First-principles data

N substituting for O near the a-Al2O3/a-InGaZnO4 interface, distance to interface 2 = 2.6 Å, in a-Al2O3, Al coordination number 2 by TASK (remark: one site in one model; one charge is only metastable; the glass itself may hold the carrier; includes a wider rearrangement of the stack; not converged with the cell's size; an unsure charge correction; its depth differs with its charge; the same calculation in HSE06 missed its lab check) => ε(+5/+4) − E_VBM, a-InGaZnO4 0.05 eV
O vacancy next to 2 substitutional N on 2 neighboring O sites, near the interface of amorphous SiO2 on amorphous InGaZnO4, depth in a-InGaZnO4 = 0.7 Å, relative to interface 2 by DFT-r2SCAN (remark: one site in one model; one charge is only metastable; its depth differs with its charge; the same calculation in HSE06 missed its lab check) => ε(+1/0) − E_VBM, a-InGaZnO4 1.88 eV, ε(0/-1) − E_VBM, a-InGaZnO4 2.84 eV, ε(0/-2) − E_VBM, a-InGaZnO4 2.31 eV, ε(-1/-2) − E_VBM, a-InGaZnO4 1.77 eV